YCeO2I2 [P4mm]; r²SCAN+rVV10; electron effective mass m*: 2.60 mₑ
C10H13NO3 [P-1]; r²SCAN+rVV10; electron effective mass m*: 9.30 mₑ